Calculated properties

MoTiSr2O6(100) surface in C2/m, #12, top layer 2 O, then Sr2TiMoO2 | r2SCAN+U | m_loc of the uppermost Mo sites: 0.83 μ_B
TaPtBaO6(11-22) surface in P312, #149, top layer half a layer of O, then O, half a layer of O and BaPtTa | DFT-r2SCAN | m_loc of the uppermost Pt sites: 0.77 μ_B
YCoGe in Pnma, (100) surface, ending in Y over Co | DFT-r2SCAN | m_loc of the uppermost Co sites: 1.08 μ_B
IrAgSr2O6(010) surface in P-1, #2, top layer O, then O and O | DFT-r2SCAN | m_loc of the uppermost Ir sites: 0.66 μ_B
Co2TaB(010) surface in P21/c, #14, top layer 2 Co, then TaB | DFT-r2SCAN | m_loc of the uppermost Co sites: 1.33 μ_B
Li2MnSiO4 in Pmn21, (110) surface, ending in Mn over O | r2SCAN+U | m_loc of the uppermost Mn sites: 3.96 μ_B
LaCrS3 in Pnma, (101) surface, ending in S over La | DFT-r2SCAN | m_loc of the uppermost Cr sites: 2.74 μ_B
La2CoMnO6 in R-3, (11-20) surface, ending in O over O and O | r2SCAN+U | m_loc of the uppermost Mn sites: 2.67 μ_B | m_loc of the uppermost Co sites: 2.47 μ_B
AgCuPO4 in Pbca, (102) surface, ending in AgO over half a plane of O, half a plane of O, P, Cu, PO and 2 O | DFT-r2SCAN | m_loc of the uppermost Cu sites: 0.59 μ_B
CoPd3Cu2 in P4/mmm, (103) surface, ending in CoPd3Cu2 over CoPd3Cu2 | DFT-r2SCAN | m_loc of the uppermost Co sites: 2.26 μ_B
Ni4Fe(121) surface in I4/m, #87, top layer Ni4Fe, then Ni4Fe | DFT-r2SCAN | m_loc of the uppermost Ni sites: 0.83 μ_B | m_loc of the uppermost Fe sites: 3.23 μ_B
VZnO3(010) surface in Cmcm, #63, top layer O, then ZnV | r2SCAN+U | m_loc of the uppermost V sites: 0.69 μ_B
Ag2CeGe2(103) surface in I4/mmm, #139, top layer Ag, then Ge | DFT-r2SCAN | m_loc of the uppermost Ce sites: 0.96 μ_B
MnBa3Sb2O9(021) surface in C2/c, #15, top layer BaO, then half a layer of Mn and Ba2O6 | r2SCAN+U | m_loc of the uppermost Mn sites: 3.80 μ_B
rhombohedral perovskite NiLaO3(0001) surface, top layer half a layer of Ni, then LaO3 | DFT-r2SCAN | m_loc of the uppermost Ni sites: 1.30 μ_B
Ga6Fe6Sc(011) surface in Immm, #71, top layer half a layer of Fe, then Ga | DFT-r2SCAN | m_loc of the uppermost Fe sites: 2.92 μ_B
GdReB4 in Pbam, (010) surface, ending in B over B and Gd | DFT-r2SCAN | m_loc of the uppermost Gd sites: 6.98 μ_B
VBaAs2O8(110) surface in P21/c, #14, top layer Ba, then O | r2SCAN+U | m_loc of the uppermost V sites: 0.69 μ_B
Cu3V2O8 in P21/c, (010) surface, ending in O (out of CuO) over Cu (out of CuO), O, V, CuO4, V, O and CuO | DFT-r2SCAN | m_loc of the uppermost Cu sites: 0.55 μ_B
RuTi3O8(001) surface in Immm, #71, top layer 2 O, then Ti3RuO4 | DFT-r2SCAN | m_loc of the uppermost Ru sites: 1.22 μ_B
GaIn2Sc3(110) surface in P4/mmm, #123, top layer GaIn2Sc3, then GaIn2Sc3 | DFT-r2SCAN | m_loc of the uppermost Sc sites: 0.09 μ_B
YCrB4 in Pbam, (211) surface, ending in YCrB4 over YCrB4 | DFT-r2SCAN | m_loc of the uppermost Cr sites: 2.28 μ_B
FeUSi(100) surface in Pnma, #62, top layer Si, then Fe | DFT-r2SCAN | m_loc of the uppermost Fe sites: 0.73 μ_B | m_loc of the uppermost U sites: 2.38 μ_B
CrTaP(001) surface in Pnma, #62, top layer Ta, then P | DFT-r2SCAN | m_loc of the uppermost Cr sites: 2.10 μ_B